{"formula": "V_O defect in amorphous InGaZnO4 generated with a cooling rate of 3 K/ps", "case": "168-atom cell, configuration 1", "xc": "HSE06 + transition-state theory with r2SCAN prefactors", "remark": "a learned potential made the glass; not checked against measurements; the highest saddle's energy is only estimated", "log10 of the defect's diffusivity in cm²/s (charge +2, at 100 °C)": -21.7, "log10 of the defect's diffusivity in cm²/s (charge +2, at 200 °C)": -17.2, "log10 of the defect's diffusivity in cm²/s (charge +2, at 300 °C)": -14.2, "log10 of the defect's diffusivity in cm²/s (charge +2, at 400 °C)": -12.2}